1. K4 O4 Pb1 in I-42m: HSE06 calculated minimum direct band gap 3.17 eV